Computed values

Calculations on NbSeS (Pm) with rVV10 (remark: doubtful: the cell and its end members may not have kept one structure) yield an energy of mixing from NbSe2 and NbS2 in the R3m structure of -0.567 meV/atom.